Computed values

- Mg₇Si₄Zn [P-43m, cubic]: SevenNet-0 (machine-learned potential) lowest Γ-point phonon frequency excluding acoustic modes (imaginary reported as negative) 89.08 cm⁻¹